{"formula": "YIrAsO", "sg": "P4/nmm", "xc": "r²SCAN", "principal EFG component V_zz at the Y site [×10²¹ V/m²]": 7.07, "η of the EFG at Y": 0.00, "principal EFG component V_zz at the As site [×10²¹ V/m²]": -8.04, "η of the EFG at As": 0.00, "magnitude of e²qQ/h at the As site [MHz]": 60.5, "highest zero-field quadrupole resonance frequency of the As nuclei [MHz]": 30.2}
{"formula": "BaAg2HfF8", "sg": "P2/m, No. 10", "xc": "r²SCAN", "elastic stiffness C46 [GPa]": -3.6}
{"formula": "SrCa2Ge6", "sg": "P6/mmm, No. 191", "xc": "r²SCAN", "real dielectric function ε_1(633 nm)": -3.4, "absorptive part ε_2 of the complex permittivity for 633 nm light": 22}
{"formula": "AcHgIO6", "sg": "P312, No. 149", "xc": "r²SCAN shifted to the HSE06 gap", "refractive index perpendicular to the c axis at 589 nm": 1.99, "refractive index at 589 nm for light polarized along c": 1.92}